Simulation summary

With r2SCAN meta-GGA, we obtain for SrNbO₃ (R-3c) a formation energy from the elements of -3.09 eV/atom.